Relaxed structures from a DFT study of these cases:
- an O vacancy with added 2 H near the interface of orthorhombic Hf0.5Zr0.5O2(100) on amorphous Al2O3
- an O vacancy near the interface of orthorhombic Hf0.5Zr0.5O2(100) on amorphous Al2O3

They can include metastable forms and reference structures, such as a clean host or a free molecule. Learned potentials proposed many of the starting structures, and made any amorphous part.

A periodic cell (Al54H2Hf25O180Zr25), relaxed in r2SCAN:
286
Lattice="11.3069 0 0 0.0483 11.343 0 0 0 24.4208" pbc="T T T"
O 6.194 1.591 0.087
O 7.1 3.969 0.063
O 3.611 8.181 0.105
O 7.507 8.701 0.11
O 4.481 10.765 0.086
O 1.387 3.412 0.163
O 4.681 4.483 0.21
O 8.615 6.125 0.157
O 10.07 10.087 0.371
O 8.941 2.175 0.462
O 11.121 6.456 0.509
O 1.81 10.992 0.503
Zr 6.411 11.097 0.945
Zr 4.132 6.387 1.047
Zr 1.901 1.651 1.137
Zr 8.855 4.263 1.149
Zr 11.086 8.329 1.225
Hf 5.531 3.042 1.448
Hf 1.066 5.071 1.412
Hf 9.857 0.622 1.536
Hf 7.534 7.221 1.498
Hf 3.241 9.732 1.455
O 3.78 1.821 1.785
O 8.16 10.947 1.954
O 10.645 4.03 2.052
O 1.535 8.6 2.058
O 5.914 6.174 2.222
O 9.431 7.923 2.412
O 0.398 1.137 2.483
O 2.785 5.641 2.52
O 5.079 10.21 2.458
O 7.298 3.412 2.557
O 6.054 1.213 2.686
O 3.849 8.002 2.728
O 1.62 3.397 2.771
O 8.355 5.676 2.787
O 10.563 10.272 2.84
O 0.36 6.402 3.094
O 7.084 8.542 3.1
O 2.628 10.949 3.098
O 9.376 1.767 3.194
O 4.862 3.939 3.203
Zr 4.336 0.645 3.712
Zr 8.795 9.663 3.705
Zr 11.133 2.896 3.773
Zr 2.1 7.431 3.787
Zr 6.573 5.134 3.859
Hf 7.542 1.847 4.06
Hf 3.058 4.09 4.103
Hf 9.866 6.377 4.069
Hf 5.316 8.655 4.082
Hf 0.79 10.901 4.082
O 3.151 2.026 4.601
O 9.979 4.344 4.638
O 0.93 8.862 4.639
O 7.704 11.121 4.606
O 5.422 6.615 4.692
O 0.126 1.279 5.11
O 2.39 5.826 5.125
O 9.199 8.101 5.09
O 4.668 10.39 5.094
O 6.919 3.535 5.177
O 5.783 1.308 5.346
O 1.288 3.556 5.391
O 8.071 5.843 5.378
O 3.543 8.123 5.386
O 10.347 10.373 5.412
O 8.822 2.028 5.809
O 4.336 4.301 5.823
O 11.105 6.568 5.807
O 6.61 8.849 5.798
O 2.071 11.084 5.806
Zr 1.929 1.788 6.391
Zr 8.723 4.091 6.402
Zr 4.217 6.364 6.41
Zr 10.988 8.638 6.401
Zr 6.488 10.909 6.377
Hf 9.948 0.614 6.704
Hf 5.489 2.878 6.728
Hf 0.945 5.148 6.712
Hf 7.753 7.433 6.718
Hf 3.234 9.702 6.731
O 3.772 1.737 7.253
O 10.555 3.99 7.274
O 6.068 6.276 7.261
O 1.517 8.566 7.292
O 8.303 10.807 7.286
O 0.417 1.12 7.711
O 2.715 5.654 7.71
O 5.026 10.203 7.74
O 7.25 3.418 7.761
O 9.516 7.948 7.772
O 6.14 1.157 8.007
O 1.571 3.392 8.023
O 8.441 5.68 7.99
O 3.874 7.956 8.034
O 10.637 10.206 8.02
O 2.643 10.838 8.443
O 9.358 1.747 8.473
O 4.886 3.99 8.458
O 0.358 6.291 8.458
O 7.16 8.515 8.474
Zr 4.376 0.597 9.012
Zr 11.054 2.878 9.033
Zr 6.635 5.126 9.005
Zr 2.095 7.391 9.024
Zr 8.826 9.744 9.094
Hf 3.072 4.009 9.302
Hf 0.796 10.873 9.272
Hf 9.864 6.407 9.354
Hf 5.377 8.572 9.397
Hf 7.58 1.792 9.459
O 5.375 6.506 9.837
O 3.141 1.991 9.862
O 0.975 8.853 9.944
O 10.007 4.377 9.962
O 7.649 11.127 9.959
O 2.425 5.725 10.24
O 0.157 1.234 10.277
O 4.646 10.31 10.341
O 6.977 3.559 10.381
O 9.284 8.126 10.447
O 8.033 5.89 10.566
O 10.31 10.447 10.633
O 5.663 1.334 10.694
O 1.263 3.535 10.693
O 3.555 8.02 10.746
O 6.69 8.833 11.081
O 2.08 11.031 11.11
O 8.886 2.017 11.162
O 4.319 4.192 11.16
O 11.144 6.625 11.185
Zr 1.84 1.665 11.495
Zr 4.158 6.168 11.564
Zr 8.628 4.157 11.662
Zr 11.078 8.777 11.667
Zr 6.324 10.79 11.823
Hf 0.852 5.099 11.909
Hf 3.319 9.688 11.898
Hf 7.885 7.428 11.968
Hf 9.976 0.597 12.199
Hf 5.37 2.706 12.19
O 5.848 6.782 12.451
O 10.476 4.148 12.631
O 3.4 1.986 12.725
O 2.439 6.004 12.746
O 1.548 8.511 12.839
O 8.48 10.687 12.768
O 0.386 1.639 12.936
O 7.109 3.439 12.987
O 8.342 5.729 13.124
O 9.685 8.088 13.144
O 11.206 10.361 13.102
O 6.061 1.052 13.23
O 7.384 8.273 13.829
H 5.759 10.195 13.833
O 9.43 1.981 13.874
Al 10.968 2.985 13.916
O 1.383 3.899 13.857
O 3.021 10.381 13.87
O 3.865 7.675 13.955
O 4.415 3.8 14.102
Al 2.013 7.143 14.085
Al 5.777 7.58 14.064
Al 8.688 9.517 14.116
Al 2.893 2.901 14.153
Al 1.302 9.912 14.19
Al 7.903 2.676 14.348
O 0.323 6.342 14.478
Al 10.191 7.353 14.749
Al 6.41 0.238 14.788
Al 7.769 5.638 14.783
O 6.006 5.971 14.9
H 3.93 7.836 14.92
Al 4.317 10.031 15.07
Al 4.482 5.093 15.239
O 1.582 8.419 15.34
O 7.841 10.528 15.329
O 8.159 4.061 15.439
Al 0.992 4.908 15.429
O 2.749 5.74 15.404
O 10.076 9.039 15.411
O 7.046 1.725 15.48
O 2.323 2.18 15.562
O 10.841 3.821 15.586
O 5.397 8.528 15.559
O 0.849 10.98 15.628
O 8.94 6.589 15.747
O 5.051 0.059 15.9
Al 1.65 0.956 16.512
O 3.307 9.903 16.541
Al 11.067 9.964 16.574
Al 9.423 3.911 16.697
O 4.456 4.856 16.988
Al 2.234 8.651 16.992
Al 8.259 10.286 17.007
Al 6.179 8.149 17.11
Al 7.345 1.94 17.168
O 9.098 2.272 17.316
O 1.16 5.203 17.252
O 7.908 8.61 17.397
Al 2.923 5.638 17.487
O 6.676 6.442 17.475
O 9.868 10.873 17.461
Al 4.36 11.026 17.531
Al 8.596 6.859 17.693
O 7.322 0.267 17.779
O 2.787 0.636 17.846
O 0.465 1.401 17.763
O 3.121 7.365 17.761
O 0.752 9.194 17.836
O 6.484 3.204 17.863
Al 5.964 4.831 17.923
O 9.052 5.055 17.995
O 5.375 9.435 17.976
Al 10.116 1.152 18.273
O 10.354 7.162 18.259
Al 0.221 5.854 18.611
O 5.068 0.325 19.032
Al 1.645 1.097 19.172
O 3.12 5.351 19.313
Al 0.054 8.346 19.309
Al 6.898 0.118 19.477
O 1.234 7.011 19.483
O 1.69 2.853 19.748
O 5.866 4.92 19.684
O 8.007 6.79 19.728
Al 5.014 9.223 19.654
O 10.215 2.135 19.795
O 10.873 4.758 19.821
Al 3.073 7.237 19.768
O 3.231 9.203 19.842
O 5.014 7.478 19.87
O 8.812 0.192 19.983
Al 9.061 5.133 19.985
O 0.527 11.195 19.972
O 9.833 8.903 20.144
O 8.125 3.706 20.322
Al 3.065 3.888 20.255
Al 6.324 6.444 20.34
O 6.827 1.629 20.386
O 4.457 2.839 20.351
Al 0.103 3.215 20.427
O 6.433 10.033 20.378
O 2.757 0.55 20.507
Al 4.434 1.089 20.468
Al 6.285 3.372 20.504
Al 8.615 1.987 20.637
Al 2.058 10.246 20.744
Al 10.257 10.593 20.662
O 0.827 8.949 20.973
Al 8.914 7.698 21.156
O 9.316 5.993 21.592
O 3.045 7.177 21.8
O 2.522 4.307 21.941
O 4.992 0.306 21.98
O 7.744 8.702 22.044
O 0.227 2.769 22.132
O 6.415 6.251 22.078
Al 6.314 10.319 22.123
O 6.246 3.511 22.303
O 8.753 2.063 22.4
O 0.468 6.362 22.437
Al 0.275 8.12 22.412
O 2.78 10.103 22.414
O 10.295 10.581 22.41
O 5.293 8.9 22.544
Al 2.127 5.912 22.641
Al 3.59 8.561 22.801
Al 1.801 2.994 22.922
O 9.871 7.999 22.907
Al 3.629 0.144 23.118
Al 6.584 7.782 23.107
Al 10.06 6.006 23.304
O 2.733 1.611 23.387
Al 7.322 2.484 23.424
Al 10.19 2.476 23.416
Al 6.047 4.977 23.406
Al 8.841 9.589 23.407
O 7.441 10.886 23.381
O 10.031 4.228 23.778
O 0.816 8.946 23.832
Al 0.245 10.688 23.818
O 11.136 1.107 24.236
O 5.912 6.689 24.33
O 2.406 5.842 24.371

A periodic cell (Al54H2Hf25O180Zr25, charge +1, net moment 1 μB), relaxed in r2SCAN:
286
Lattice="11.3069 0 0 0.0483 11.343 0 0 0 24.4208" pbc="T T T"
O 6.205 1.586 0.09
O 7.108 3.966 0.066
O 8.619 6.131 0.149
O 3.619 8.18 0.111
O 7.501 8.714 0.125
O 4.49 10.763 0.094
O 1.386 3.413 0.156
O 4.688 4.479 0.217
O 10.081 10.09 0.369
O 8.947 2.174 0.451
O 11.126 6.455 0.503
O 1.819 10.993 0.512
Zr 6.426 11.088 0.941
Zr 1.91 1.655 1.136
Zr 8.866 4.267 1.141
Zr 4.14 6.384 1.052
Zr 11.097 8.328 1.223
Hf 1.072 5.071 1.409
Hf 9.869 0.624 1.536
Hf 5.543 3.036 1.451
Hf 7.541 7.22 1.503
Hf 3.251 9.73 1.46
O 3.789 1.817 1.794
O 8.174 10.948 1.957
O 10.651 4.024 2.053
O 1.546 8.593 2.058
O 5.924 6.172 2.232
O 9.442 7.922 2.409
O 0.411 1.135 2.486
O 2.793 5.635 2.521
O 5.09 10.206 2.466
O 7.311 3.408 2.562
O 6.067 1.21 2.69
O 3.862 7.994 2.727
O 1.631 3.393 2.771
O 8.369 5.672 2.786
O 10.579 10.27 2.834
O 0.37 6.395 3.091
O 7.096 8.539 3.106
O 2.642 10.939 3.11
O 9.388 1.762 3.198
O 4.876 3.933 3.213
Zr 4.351 0.639 3.711
Zr 8.809 9.661 3.699
Zr 11.145 2.892 3.773
Zr 2.111 7.424 3.782
Zr 6.589 5.125 3.859
Hf 7.553 1.844 4.062
Hf 3.07 4.081 4.104
Hf 9.878 6.37 4.068
Hf 5.325 8.65 4.079
Hf 0.802 10.898 4.079
O 3.164 2.018 4.61
O 0.936 8.857 4.633
O 7.711 11.115 4.609
O 9.994 4.337 4.652
O 5.441 6.609 4.702
O 0.141 1.274 5.118
O 2.408 5.818 5.126
O 9.21 8.094 5.085
O 4.682 10.386 5.107
O 6.933 3.53 5.19
O 5.794 1.304 5.353
O 1.299 3.549 5.396
O 8.088 5.832 5.384
O 3.547 8.12 5.372
O 10.352 10.371 5.405
O 8.838 2.023 5.817
O 4.34 4.282 5.842
O 11.124 6.562 5.804
O 6.618 8.844 5.803
O 2.079 11.076 5.819
Zr 1.951 1.782 6.391
Zr 8.74 4.081 6.409
Zr 4.223 6.357 6.402
Zr 10.998 8.631 6.381
Zr 6.506 10.903 6.373
Hf 9.978 0.614 6.7
Hf 5.5 2.867 6.736
Hf 0.959 5.139 6.715
Hf 7.751 7.42 6.71
Hf 3.255 9.695 6.72
O 3.791 1.703 7.275
O 10.573 3.983 7.304
O 6.075 6.258 7.27
O 1.53 8.569 7.281
O 8.322 10.814 7.284
O 0.447 1.109 7.724
O 2.726 5.647 7.716
O 7.264 3.401 7.779
O 9.519 7.943 7.759
O 5.045 10.19 7.766
O 6.163 1.139 8.013
O 1.611 3.376 8.032
O 8.442 5.661 8.004
O 3.891 7.944 7.992
O 10.657 10.198 8.005
O 0.361 6.286 8.449
O 9.396 1.756 8.479
O 4.905 3.958 8.494
O 7.166 8.514 8.47
O 2.672 10.8 8.476
Zr 4.399 0.566 9.019
Zr 11.105 2.853 9.037
Zr 6.623 5.134 9.028
Zr 2.101 7.389 8.984
Zr 8.851 9.738 9.062
Hf 3.094 3.986 9.342
Hf 9.856 6.424 9.333
Hf 0.818 10.823 9.271
Hf 7.604 1.826 9.422
Hf 5.375 8.557 9.371
O 5.359 6.514 9.844
O 3.186 1.948 9.904
O 0.922 8.82 9.914
O 10.14 4.401 10.044
O 7.718 11.155 9.96
O 2.407 5.714 10.238
O 0.193 1.183 10.296
O 7.026 3.566 10.396
O 9.239 8.135 10.427
O 4.669 10.288 10.428
O 8.082 5.855 10.572
O 3.493 8.022 10.649
O 10.299 10.452 10.622
O 5.726 1.349 10.678
O 1.313 3.458 10.68
O 11.097 6.677 11.137
O 6.664 8.819 11.076
O 8.937 2.037 11.167
O 4.335 4.216 11.22
O 2.089 10.907 11.193
Zr 1.866 1.569 11.506
Zr 4.094 6.239 11.626
Zr 11.028 8.783 11.64
Zr 8.678 4.136 11.684
Hf 0.784 5.114 11.717
Zr 6.457 10.807 11.714
Hf 7.845 7.38 11.965
Hf 3.37 9.554 11.993
Hf 10.014 0.611 12.198
Hf 5.379 2.708 12.152
O 5.918 6.663 12.388
O 3.419 2.017 12.707
O 10.589 4.166 12.701
O 2.297 5.821 12.775
O 1.499 8.497 12.8
O 8.491 10.707 12.762
O 0.416 1.667 12.959
O 7.121 3.351 12.978
H 5.155 9.845 13.04
O 9.621 8.078 13.132
O 11.173 10.362 13.086
O 5.953 0.917 13.229
O 8.358 5.683 13.15
O 3.861 7.697 13.376
O 7.291 8.246 13.828
O 9.445 2.017 13.925
O 2.966 10.385 13.886
Al 10.99 2.999 14.014
Al 5.609 7.601 13.954
Al 2.124 7.126 14.055
Al 8.608 9.483 14.082
Al 1.246 9.867 14.14
Al 2.967 2.823 14.194
O 4.444 3.737 14.236
Al 7.906 2.704 14.392
O 1.436 3.647 14.36
O 0.324 6.408 14.565
Al 10.132 7.321 14.735
Al 6.37 0.269 14.8
Al 7.682 5.687 14.781
O 5.92 6.031 14.872
Al 4.083 9.882 15.165
Al 4.453 5.121 15.266
O 1.741 8.442 15.289
O 7.718 10.489 15.297
O 2.827 1.563 15.431
O 2.789 5.853 15.383
O 10.009 9.026 15.384
H 3.713 1.125 15.515
O 7.001 1.729 15.491
O 8.024 4.1 15.475
Al 0.938 4.985 15.498
O 5.188 8.507 15.488
O 10.722 3.954 15.644
O 0.769 10.924 15.581
O 8.876 6.595 15.76
O 4.998 11.316 15.816
Al 10.972 9.951 16.543
Al 1.772 0.624 16.567
Al 9.312 3.994 16.712
O 3.097 10.088 16.653
O 4.418 4.844 17.013
Al 6.084 8.135 17.023
Al 2.183 8.637 16.998
Al 8.186 10.293 16.984
Al 7.328 1.953 17.188
O 9.078 2.306 17.285
O 1.198 5.233 17.284
O 7.818 8.622 17.357
O 9.801 10.911 17.409
Al 2.942 5.693 17.529
O 6.601 6.458 17.453
Al 4.377 11.028 17.606
O 0.543 1.321 17.671
Al 8.525 6.886 17.714
O 7.262 0.27 17.774
O 3.131 7.42 17.783
O 0.674 9.178 17.787
O 2.901 0.775 17.928
O 6.437 3.193 17.879
Al 5.942 4.832 17.933
O 5.295 9.429 17.916
O 8.923 5.086 18.03
Al 10.166 1.198 18.171
O 10.318 7.149 18.27
Al 0.223 5.875 18.628
O 5.081 0.258 19.104
Al 1.67 1.147 19.197
O 3.125 5.395 19.345
Al 11.328 8.359 19.308
Al 6.939 0.107 19.513
O 1.226 7.047 19.476
Al 5.013 9.257 19.639
O 10.232 2.124 19.726
O 1.676 2.898 19.722
O 5.875 4.937 19.692
O 7.97 6.838 19.725
O 10.842 4.76 19.791
Al 3.068 7.279 19.805
O 3.225 9.247 19.839
O 4.995 7.512 19.875
O 0.542 11.218 19.945
O 8.793 0.186 20.019
Al 9.029 5.157 19.977
O 9.815 8.929 20.132
O 4.457 2.851 20.346
O 8.136 3.703 20.32
Al 3.068 3.911 20.26
O 6.827 1.64 20.374
Al 0.084 3.227 20.413
Al 6.299 6.473 20.35
O 6.469 9.994 20.363
Al 4.445 1.102 20.499
Al 6.293 3.382 20.509
O 2.753 0.592 20.55
Al 8.626 1.985 20.621
Al 10.27 10.613 20.662
Al 2.055 10.276 20.758
O 0.811 8.978 20.963
Al 8.901 7.722 21.153
O 9.305 6.014 21.575
O 3.027 7.2 21.8
O 2.519 4.314 21.942
O 5.014 0.29 21.984
O 0.229 2.764 22.11
O 6.403 6.258 22.084
O 7.739 8.714 22.064
Al 6.34 10.293 22.117
O 6.257 3.51 22.306
O 8.768 2.064 22.384
O 0.463 6.371 22.422
Al 0.276 8.132 22.406
O 2.781 10.114 22.421
O 10.319 10.595 22.408
O 5.293 8.898 22.55
Al 2.122 5.92 22.645
Al 3.59 8.572 22.813
Al 1.803 2.992 22.917
O 9.872 8.012 22.897
Al 3.646 0.147 23.126
Al 6.581 7.782 23.124
Al 10.059 6.013 23.294
O 2.747 1.617 23.39
Al 7.34 2.477 23.427
Al 10.198 2.476 23.41
Al 6.053 4.973 23.412
Al 8.85 9.598 23.416
O 7.455 10.892 23.378
O 10.035 4.232 23.764
O 0.826 8.946 23.828
Al 0.261 10.692 23.82
O 11.151 1.114 24.237
O 5.923 6.684 24.342
O 2.411 5.846 24.37

A periodic cell (Al54H2Hf25O180Zr25, charge +1, net moment 1 μB), relaxed in r2SCAN:
286
Lattice="11.3069 0 0 0.0483 11.343 0 0 0 24.4208" pbc="T T T"
O 6.189 1.588 0.091
O 7.095 3.964 0.068
O 3.607 8.184 0.109
O 7.5 8.704 0.113
O 4.476 10.77 0.089
O 1.375 3.41 0.161
O 4.678 4.482 0.217
O 8.611 6.123 0.156
O 10.064 10.089 0.369
O 8.934 2.171 0.461
O 11.116 6.453 0.516
O 1.799 10.99 0.518
Zr 6.41 11.091 0.937
Zr 4.13 6.388 1.045
Zr 1.897 1.65 1.134
Zr 8.854 4.263 1.143
Zr 11.084 8.331 1.219
Hf 5.529 3.041 1.449
Hf 1.064 5.07 1.411
Hf 9.855 0.622 1.532
Hf 7.531 7.221 1.494
Hf 3.236 9.734 1.454
O 3.775 1.82 1.795
O 8.158 10.946 1.961
O 10.641 4.029 2.057
O 1.531 8.598 2.061
O 5.911 6.178 2.226
O 9.429 7.925 2.415
O 0.395 1.141 2.487
O 2.783 5.644 2.526
O 5.075 10.213 2.465
O 7.296 3.415 2.564
O 6.055 1.214 2.691
O 3.848 8.003 2.73
O 1.619 3.398 2.775
O 8.354 5.677 2.787
O 10.565 10.273 2.84
O 0.36 6.399 3.102
O 7.082 8.542 3.107
O 2.628 10.945 3.111
O 9.374 1.766 3.199
O 4.862 3.939 3.212
Zr 4.334 0.651 3.707
Zr 8.791 9.669 3.694
Zr 11.129 2.9 3.768
Zr 2.098 7.433 3.781
Zr 6.572 5.138 3.854
Hf 7.539 1.855 4.058
Hf 3.055 4.095 4.101
Hf 9.862 6.385 4.062
Hf 5.311 8.662 4.078
Hf 0.788 10.906 4.078
O 3.147 2.029 4.609
O 9.976 4.349 4.644
O 0.928 8.868 4.641
O 7.7 11.125 4.615
O 5.42 6.62 4.697
O 0.128 1.286 5.119
O 2.392 5.832 5.134
O 9.198 8.11 5.093
O 4.669 10.399 5.109
O 6.92 3.545 5.189
O 5.78 1.319 5.35
O 1.285 3.565 5.396
O 8.072 5.853 5.379
O 3.538 8.132 5.384
O 10.343 10.383 5.413
O 8.824 2.037 5.815
O 4.328 4.303 5.834
O 11.101 6.576 5.812
O 6.604 8.857 5.811
O 2.065 11.089 5.823
Zr 1.928 1.798 6.386
Zr 8.73 4.101 6.392
Zr 4.217 6.371 6.404
Zr 10.989 8.645 6.385
Zr 6.493 10.919 6.368
Hf 9.963 0.63 6.698
Hf 5.489 2.89 6.726
Hf 0.946 5.158 6.709
Hf 7.754 7.441 6.71
Hf 3.238 9.708 6.723
O 3.773 1.736 7.262
O 10.559 3.998 7.281
O 6.073 6.279 7.259
O 1.519 8.575 7.291
O 8.309 10.824 7.295
O 0.429 1.129 7.725
O 2.713 5.664 7.724
O 7.256 3.424 7.777
O 9.514 7.967 7.777
O 5.03 10.212 7.768
O 6.144 1.164 8.005
O 1.572 3.406 8.039
O 8.446 5.693 7.991
O 3.879 7.963 8.019
O 10.652 10.215 8.014
O 9.375 1.763 8.476
O 4.886 3.999 8.474
O 0.353 6.301 8.461
O 7.167 8.536 8.487
O 2.657 10.828 8.476
Zr 4.37 0.616 9.003
Zr 11.057 2.901 9.037
Zr 6.641 5.146 9
Zr 2.085 7.408 9.005
Zr 8.85 9.75 9.062
Hf 3.063 4.033 9.31
Hf 0.801 10.88 9.273
Hf 7.583 1.847 9.422
Hf 9.86 6.418 9.355
Hf 5.37 8.616 9.366
O 5.396 6.554 9.82
O 3.137 2.001 9.864
O 0.952 8.86 9.939
O 9.995 4.387 9.962
O 7.672 11.157 9.965
O 0.165 1.247 10.292
O 2.421 5.753 10.26
O 6.981 3.584 10.393
O 9.271 8.142 10.449
O 4.68 10.347 10.408
O 8.035 5.901 10.57
O 10.304 10.469 10.622
O 5.698 1.364 10.664
O 1.283 3.576 10.746
O 3.54 8.075 10.693
O 6.636 8.866 11.115
O 8.882 2.037 11.157
O 4.333 4.22 11.167
O 11.169 6.65 11.196
O 2.065 10.999 11.181
Zr 1.845 1.676 11.486
Zr 4.191 6.21 11.519
Zr 11.051 8.806 11.649
Zr 8.658 4.176 11.673
Zr 6.449 10.87 11.727
Hf 3.333 9.644 11.937
Hf 0.919 5.185 11.961
Hf 7.856 7.436 11.975
Hf 9.988 0.645 12.189
Hf 5.398 2.741 12.159
O 5.829 6.786 12.466
O 10.539 4.193 12.635
O 3.439 2.006 12.677
O 8.448 10.708 12.727
O 2.541 6.13 12.774
O 1.558 8.646 12.84
O 0.402 1.677 12.94
O 7.118 3.432 12.981
O 8.344 5.735 13.119
O 9.664 8.102 13.119
O 11.112 10.388 13.117
O 6.07 1.013 13.181
O 3.933 8.286 13.734
H 5.681 10.131 13.675
O 7.369 8.268 13.824
O 9.438 2.021 13.863
Al 10.985 3.027 13.928
O 1.463 3.91 13.958
O 2.905 10.643 13.952
Al 2.941 2.871 14.144
Al 2.217 7.299 14.105
Al 5.709 7.638 14.073
Al 8.676 9.516 14.089
H 2.877 0.253 14.228
O 4.432 3.781 14.157
Al 1.164 9.93 14.211
Al 7.89 2.672 14.355
O 0.364 6.399 14.402
Al 10.189 7.339 14.71
Al 6.359 0.2 14.761
Al 7.744 5.659 14.777
O 5.983 5.986 14.861
Al 4.286 9.725 15.084
Al 4.49 5.124 15.244
O 2.452 1.724 15.279
O 1.571 8.47 15.332
O 7.821 10.519 15.298
O 8.134 4.068 15.425
Al 1.006 5.028 15.396
O 2.834 5.917 15.35
O 10.067 9.021 15.392
O 6.996 1.7 15.45
O 10.856 3.893 15.576
O 5.45 8.437 15.632
O 8.957 6.571 15.732
O 0.757 10.949 15.654
O 5.059 11.236 15.812
Al 1.657 0.859 16.502
O 3.277 9.857 16.554
Al 11.019 9.911 16.609
Al 9.415 3.935 16.667
O 4.442 4.844 16.989
Al 2.21 8.615 17.012
Al 8.231 10.277 16.989
Al 7.342 1.929 17.136
O 9.103 2.271 17.241
O 1.217 5.242 17.215
Al 6.202 8.111 17.161
O 7.928 8.598 17.409
Al 2.962 5.663 17.541
O 6.7 6.404 17.472
O 9.843 10.871 17.464
Al 4.37 10.98 17.496
O 0.492 1.425 17.718
Al 8.611 6.841 17.695
O 7.314 0.265 17.762
O 2.796 0.615 17.831
O 6.484 3.188 17.834
O 3.121 7.376 17.816
Al 5.968 4.809 17.92
O 0.732 9.163 17.85
O 9.055 5.042 17.99
O 5.383 9.417 17.987
Al 10.136 1.177 18.202
O 10.367 7.139 18.256
Al 0.238 5.836 18.605
O 5.066 0.32 18.998
Al 1.658 1.087 19.161
O 3.126 5.343 19.34
Al 0.053 8.32 19.334
Al 6.893 0.107 19.469
O 1.231 6.986 19.506
O 1.685 2.841 19.737
O 5.871 4.905 19.679
O 8.009 6.777 19.727
Al 5.009 9.212 19.664
O 10.197 2.106 19.752
O 10.877 4.73 19.799
Al 3.07 7.238 19.806
O 5.019 7.465 19.875
O 3.232 9.193 19.868
O 8.769 0.163 20.026
Al 9.063 5.118 19.982
O 0.526 11.191 19.951
O 9.834 8.889 20.146
O 8.127 3.689 20.319
Al 3.057 3.873 20.269
Al 6.327 6.428 20.343
Al 4.447 1.079 20.448
O 6.805 1.625 20.374
O 4.452 2.831 20.352
Al 0.088 3.182 20.408
O 6.419 10.032 20.379
O 2.764 0.543 20.496
Al 6.281 3.363 20.514
Al 8.601 1.96 20.629
Al 2.054 10.247 20.747
Al 10.246 10.59 20.652
O 0.829 8.943 20.976
Al 8.91 7.688 21.156
O 9.325 5.983 21.585
O 3.045 7.172 21.81
O 2.509 4.297 21.947
O 4.991 0.306 21.974
O 7.741 8.699 22.043
O 0.212 2.75 22.117
O 6.418 6.244 22.081
Al 6.312 10.32 22.12
O 6.244 3.507 22.309
O 8.745 2.055 22.394
O 0.465 6.362 22.444
Al 0.269 8.12 22.416
O 2.77 10.109 22.422
O 10.304 10.573 22.404
O 5.288 8.902 22.547
Al 2.122 5.905 22.646
Al 3.584 8.566 22.805
Al 1.782 2.984 22.919
O 9.866 7.992 22.912
Al 3.632 0.149 23.113
Al 6.578 7.781 23.105
Al 10.059 6.002 23.301
O 2.72 1.606 23.392
Al 7.319 2.478 23.425
Al 10.181 2.469 23.409
Al 6.046 4.974 23.409
Al 8.839 9.587 23.402
O 7.437 10.885 23.382
O 10.029 4.222 23.777
O 0.813 8.944 23.836
Al 0.243 10.687 23.815
O 11.132 1.107 24.236
O 5.91 6.688 24.332
O 2.404 5.84 24.377
